First-principles data

Calculations on Ba<sub>2</sub>Rh<sub>2</sub>Zn [R-3m, no. 166] with HSE06 yield a lowest ω<sub>opt</sub>(Γ) (< 0 if imaginary) of 25.57 cm^-1. Calculations on ZrSnSi2CGe3 [Cm] with PET-MAD-S 1.6 (machine-learned potential) yield a lowest ω<sub>opt</sub>(Γ) (< 0 if imaginary) of 61.33 cm^-1. With PBEsol, we obtain for AgBi<sub>3</sub>S<sub>6</sub> [P-1, no. 2] a lowest ω<sub>opt</sub>(Γ) (< 0 if imaginary) of 30.04 cm^-1. With PBEsol, we obtain for TlLaTe2 [R3m] a lowest ω<sub>opt</sub>(Γ) (< 0 if imaginary) of 44.56 cm^-1, an average lattice thermal conductivity at 300 K of 0.655 W/mK, a lattice thermal conductivity perpendicular to the c axis at 300 K of 0.716 W/mK, a c-axis lattice thermal conductivity at 300 K of 0.534 W/mK and a κ<sub>l</sub>,avg (300 K, no isotope scattering) of 0.655 W/mK. Calculations on Ga3BP4 [P-4m2] with MACE-MPA-0 (machine-learned potential) yield a lowest ω<sub>opt</sub>(Γ) (< 0 if imaginary) of 81.03 cm^-1. With PET-OMat-S (machine-learned potential), we obtain for BaCaMg [I4mm, no. 107] (under biaxial strain of +2% in the (110) plane) a lowest ω<sub>opt</sub>(Γ) (< 0 if imaginary) of 83.69 cm^-1. Calculations on Hf<sub>2</sub>VMo<sub>2</sub> [R-3m, no. 166] (+1.2% [11-20] uniaxial strain) with PET-OMAD-S (machine-learned potential) yield a lowest ω<sub>opt</sub>(Γ) (< 0 if imaginary) of 121.6 cm^-1. Calculations on CaMgZn<sub>2</sub>Al [I-4m2, no. 119] (under biaxial strain of +0.75% in the (001) plane) with PET-OMat-S (machine-learned potential) yield a lowest ω<sub>opt</sub>(Γ) (< 0 if imaginary) of 103.1 cm^-1. Calculations on In2AlSb3 [C2221] with PBEsol yield a lowest ω<sub>opt</sub>(Γ) (< 0 if imaginary) of 37.16 cm^-1, an average lattice thermal conductivity at 300 K of 8.869 W/mK and a κ<sub>l</sub>,avg (300 K, no isotope scattering) of 8.902 W/mK. With PET-OMat-S (machine-learned potential), we obtain for Ca<sub>4</sub>AgZn [P4/mmm, no. 123] a lowest ω<sub>opt</sub>(Γ) (< 0 if imaginary) of 47.03 cm^-1. Calculations on lithium zinc iodide (Li<sub>2</sub>ZnI<sub>4</sub>) [Cmmm, no. 65] with r²SCAN yield a lowest ω<sub>opt</sub>(Γ) (< 0 if imaginary) of 32.90 cm^-1, an average ε<sub>∞</sub> of 4.289 and a zero-frequency electronic refractive index (directional average) of 2.071. Calculations on W<sub>3</sub>Rh<sub>2</sub>Pt [P3m1, no. 156] with PBEsol yield a lowest ω<sub>opt</sub>(Γ) (< 0 if imaginary) of 25.69 cm^-1. Calculations on Ti<sub>4</sub>Al<sub>3</sub> [P6/mmm, no. 191] (applied [1-100]–[0001] shear of +4.5%) with EAM (force field) (remark: doubtful: it relaxed to a cell whose proportions differ from the given one's by over 8%) yield a lowest ω<sub>opt</sub>(Γ) (< 0 if imaginary) of 136.1 cm^-1. With PBEsol, we obtain for WMnRuAl [F-43m] a lowest ω<sub>opt</sub>(Γ) (< 0 if imaginary) of 164.4 cm^-1. With r2SCAN+D3(BJ), we obtain for gallium(II) sulfide (GaS) [R-3m, no. 166] (applied [11-20]–[0001] shear of +0.75%) a lowest ω<sub>opt</sub>(Γ) (< 0 if imaginary) of 75.74 cm^-1. Calculations on Cd3Al2Te6 [R3] (on the lattice of Zn3Al2Te6) with r²SCAN yield a lowest ω<sub>opt</sub>(Γ) (< 0 if imaginary) of 30.61 cm^-1, an average ε<sub>∞</sub> of 7.447, a zero-frequency electronic refractive index (directional average) of 2.729 and a birefringence Δn (n<sub>e</sub> − n<sub>o</sub>) of 0.127. Calculations on ZrMo<sub>3</sub>B<sub>4</sub> [Pmm2, no. 25] with PBEsol yield a lowest ω<sub>opt</sub>(Γ) (< 0 if imaginary) of 149.5 cm^-1, a dimensionless electron–phonon coupling λ<sub>el</sub>-ph of 0.465 and a mean free path of electrons at 300 K of 5.967 nm. With LDA, we obtain for D022 TaPd3 [I4/mmm] (+3.6% uniaxial strain along [100]) a lowest ω<sub>opt</sub>(Γ) (< 0 if imaginary) of 129.2 cm^-1. With r2SCAN+D3(BJ)-ATM, we obtain for orthorhombic potassium niobate (applied [001]–[100] shear of +1.12%) a lowest ω<sub>opt</sub>(Γ) (< 0 if imaginary) of 118.4 cm^-1, an average ε<sub>∞</sub> of 4.924 and a zero-frequency electronic refractive index (directional average) of 2.219. In experiments on unstrained KNbO3 (Amm2), the electronic permittivity is 4.5 (single crystal, at 1060 nm, square of refractive index at 1.06 um) and the refractive index is 2.3. With PBEsol, we obtain for Ni2In-type MnCoGe (under biaxial strain of +0.8% in the (10-10) plane) a lowest ω<sub>opt</sub>(Γ) (< 0 if imaginary) of 99.92 cm^-1. Calculations on MgCdZn<sub>3</sub>Se<sub>5</sub> [Imm2, no. 44] with PBEsol yield a lowest ω<sub>opt</sub>(Γ) (< 0 if imaginary) of 38.59 cm^-1. With PBEsol, we obtain for Mg3WN3 [Cmcm] a lowest ω<sub>opt</sub>(Γ) (< 0 if imaginary) of 106.9 cm^-1. With r²SCAN, we obtain for K<sub>2</sub>PbSnBi<sub>2</sub> [P3m1, no. 156] a lowest ω<sub>opt</sub>(Γ) (< 0 if imaginary) of 26.22 cm^-1. Calculations on Li<sub>2</sub>ScTlS<sub>2</sub>Se<sub>2</sub> [P1, no. 1] (-2.25% [010] uniaxial strain) with HSE06 yield a lowest ω<sub>opt</sub>(Γ) (< 0 if imaginary) of 65.64 cm^-1.